Calculated properties

Calculations on the (010) facet of HfZrH$_4$ [C2/m] (3.5 Å thick layer) with r2SCAN yield a theoretical band gap of 0.00 eV.